Relaxed structures from a DFT study of gaseous TaCl3(OiPr)2; name: trichlorodiisopropoxotantalum

They can include metastable forms and fragments. An ion may have rearranged or come apart. Learned potentials proposed many of the starting structures.

The neutral form of TaCl3(OiPr)2 (6 C, 3 Cl, 14 H, 2 O and 1 Ta atoms, singlet), relaxed in ωB97X-D3(BJ):
26
pbc="F F F"
Ta -0.442 1.692 -0.223
Cl 1.3 2.81 -1.319
Cl -1.496 3.711 0.194
Cl -2.227 0.619 0.938
C -0.457 -1.662 -1.577
C -1.374 -0.584 -2.132
C -1.461 -0.576 -3.649
O -0.899 0.7 -1.704
H 0.57 -1.522 -1.951
H -0.446 -1.63 -0.477
H -0.809 -2.658 -1.886
H -2.38 -0.689 -1.689
H -2.105 0.246 -3.996
H -1.885 -1.527 -4.007
H -0.461 -0.448 -4.091
C 0.935 1.025 3.371
C 0.858 0.101 2.166
C 2.088 -0.771 1.978
O 0.688 0.902 0.99
H 0.023 1.636 3.444
H 1.806 1.693 3.289
H 1.03 0.434 4.295
H -0.049 -0.524 2.237
H 2.991 -0.149 1.875
H 2.215 -1.434 2.848
H 1.988 -1.395 1.077

The cation of TaCl3(OiPr)2 (6 C, 3 Cl, 14 H, 2 O and 1 Ta atoms, charge +1, doublet), relaxed in ωB97X-D3(BJ):
26
pbc="F F F"
Ta -0.489 1.528 -0.502
Cl 1.296 2.268 -1.696
Cl -1.595 3.667 -0.994
Cl -2.294 2.225 0.974
C -0.87 -2.069 -1.114
C -1.408 -1.063 -2.112
C -0.712 -1.065 -3.459
O -1.25 0.279 -1.537
H 0.214 -1.931 -0.967
H -1.384 -1.983 -0.145
H -1.034 -3.087 -1.497
H -2.497 -1.169 -2.232
H -1.118 -0.282 -4.115
H -0.87 -2.038 -3.946
H 0.372 -0.91 -3.34
C 0.214 0.496 3.227
C 1.058 0.166 2.01
C 2.452 0.764 2.024
O 0.369 0.674 0.827
H -0.796 0.068 3.14
H 0.136 1.585 3.367
H 0.688 0.068 4.123
H 1.102 -0.923 1.851
H 2.408 1.856 2.158
H 3.021 0.337 2.863
H 2.99 0.537 1.092

The anion of TaCl3(OiPr)2 (6 C, 3 Cl, 14 H, 2 O and 1 Ta atoms, charge -1, doublet), relaxed in ωB97X-D3(BJ):
26
pbc="F F F"
Ta -0.545 1.536 -0.139
Cl 1.12 2.986 -1.163
Cl -2.146 3.274 0.107
Cl -2.104 -0.093 0.885
C -0.263 -1.779 -1.915
C -1.232 -0.657 -2.274
C -1.43 -0.516 -3.781
O -0.756 0.567 -1.766
H 0.737 -1.564 -2.328
H -0.185 -1.866 -0.821
H -0.612 -2.746 -2.316
H -2.205 -0.872 -1.794
H -2.118 0.316 -3.996
H -1.848 -1.441 -4.21
H -0.467 -0.299 -4.272
C 1.571 1.214 3.558
C 0.742 0.471 2.515
C 1.403 -0.829 2.065
O 0.548 1.317 1.406
H 1.072 2.153 3.842
H 2.564 1.464 3.149
H 1.706 0.599 4.464
H -0.25 0.228 2.939
H 2.371 -0.616 1.582
H 1.573 -1.503 2.921
H 0.752 -1.345 1.343

The neutral form of TaCl2(OiPr)2 (6 C, 2 Cl, 14 H, 2 O and 1 Ta atoms, doublet), relaxed in ωB97X-D3(BJ):
25
pbc="F F F"
Ta -0.579 -0.323 -0.36
Cl -1.931 -1.652 -1.723
Cl -2.378 0.755 0.669
C -0.711 -3.006 1.767
C 0.692 -2.564 1.374
C 1.488 -1.996 2.539
O 0.615 -1.574 0.343
H -0.67 -3.797 2.532
H -1.257 -3.397 0.894
H -1.279 -2.157 2.186
H 1.238 -3.416 0.934
H 0.957 -1.137 2.981
H 1.624 -2.759 3.321
H 2.48 -1.659 2.203
C 0.152 3.513 -0.881
C 0.45 2.269 -1.704
C -0.568 2.027 -2.811
O 0.483 1.141 -0.822
H 0.899 3.636 -0.083
H -0.844 3.433 -0.419
H 0.172 4.41 -1.521
H 1.46 2.346 -2.142
H -1.584 1.94 -2.388
H -0.57 2.864 -3.525
H -0.338 1.103 -3.363

The cation of TaCl2(OiPr)2 (6 C, 2 Cl, 14 H, 2 O and 1 Ta atoms, charge +1, singlet), relaxed in ωB97X-D3(BJ):
25
pbc="F F F"
Ta -1.413 -1.043 -1.376
Cl -0.783 -2.606 -2.865
Cl -3.632 -0.682 -1.443
C -0.437 -0.475 2.341
C -0.405 -1.802 1.61
C 0.976 -2.406 1.445
O -0.965 -1.595 0.273
H -0.087 -0.619 3.374
H -1.458 -0.067 2.382
H 0.23 0.255 1.855
H -1.093 -2.523 2.078
H 1.656 -1.698 0.944
H 1.392 -2.636 2.437
H 0.935 -3.341 0.867
C 1.635 1.366 -1.286
C 0.235 1.723 -1.744
C -0.482 2.737 -0.874
O -0.564 0.495 -1.75
H 2.08 0.593 -1.929
H 1.628 1.013 -0.242
H 2.274 2.261 -1.337
H 0.238 2.043 -2.797
H -0.518 2.398 0.174
H 0.063 3.692 -0.906
H -1.506 2.916 -1.233

The anion of TaCl2(OiPr)2 (6 C, 2 Cl, 14 H, 2 O and 1 Ta atoms, charge -1, singlet), relaxed in ωB97X-D3(BJ):
25
pbc="F F F"
Ta 0.071 -0.567 0.373
Cl 0.016 1.662 -0.591
Cl 0.123 -2.746 1.322
C -2.914 0.836 3.037
C -2.471 0.941 1.578
C -3.637 0.786 0.605
O -1.505 -0.033 1.315
H -2.044 0.939 3.704
H -3.648 1.621 3.287
H -3.372 -0.15 3.224
H -2.013 1.936 1.412
H -4.404 1.561 0.777
H -4.101 -0.208 0.724
H -3.268 0.873 -0.429
C 2.454 -1.138 -2.92
C 2.568 -0.351 -1.614
C 3.968 -0.439 -1.007
O 1.631 -0.828 -0.697
H 1.431 -1.052 -3.318
H 2.664 -2.205 -2.74
H 3.163 -0.758 -3.676
H 2.337 0.712 -1.821
H 4.218 -1.489 -0.78
H 4.004 0.133 -0.067
H 4.727 -0.035 -1.699
